Relaxed structures from a DFT study of the gas-phase ligand exchange HfH3(CH3O) + BH3 → HfH4 + BH2OCH3

They can include metastable forms and fragments. Learned potentials proposed many of the starting structures.

The reactants' complex (1 B, 1 C, 9 H, 1 Hf and 1 O atoms, singlet), relaxed in ωB97X-D3(BJ):
13
pbc="F F F"
Hf -0.94 -0.347 0.021
C 1.955 -0.712 1.524
H 2.364 -1.73 1.422
H 2.628 -0.005 1.011
H 1.913 -0.451 2.593
O 0.667 -0.655 0.966
H -1.301 0.039 -2.059
H -2.175 0.133 1.318
H -1.425 -2.009 -0.644
B -1.004 1.199 -1.693
H -0.987 2.006 -2.569
H 0.11 1.078 -1.127
H -1.805 1.453 -0.764
